Simulation summary

| crystal | symmetry | method | formation energy per atom [eV per atom] |
|---|---|---|---|
| SnWO5 (tin tungsten oxide) | I4mm, #107 | LDA | -2.02 |
| ScSb5O12 | R-3m | MACE-MPA-0 (machine-learned potential) | -1.74 |